compound, symmetry, theory, result
Al4SiO4, Cmc21, HSE, density 2.378 g/cm³; mean distance to the nearest neighbour 1.857 Å; lattice constant a 6.192 Å; lattice constant b 9.047 Å; lattice constant c 9.971 Å; mean distance from the Si site to its 4 nearest neighbours 2.343 Å
BeHg3S4, P-43m, r²SCAN, density 6.788 g/cm³; mean distance to the nearest neighbour 2.302 Å; lattice constant a 5.654 Å; mean distance from the Hg site to its 4 nearest neighbours 2.566 Å
tetragonal Ru4Al, I4/m, GGA-PBEsol, density 10.61 g/cm³; mean distance to the nearest neighbour 2.631 Å; lattice constant a 5.992 Å; lattice constant c 3.760 Å; mean distance from the Ru site to its 12 nearest neighbours 2.670 Å
trigonal BaGeV2O8, P-3m1, r²SCAN, density 4.036 g/cm³; mean distance to the nearest neighbour 1.806 Å; lattice constant a 5.422 Å; lattice constant c 7.109 Å; mean distance from the Ge site to its 6 nearest neighbours 1.868 Å